{"compound": "ordered Mg0.75Zn0.25S", "space_group": "C2/m, no. 12", "system": "ε_biax = +1.2% in the (010) plane", "method": "PBEsol", "volume [Å³/atom]": 17.3}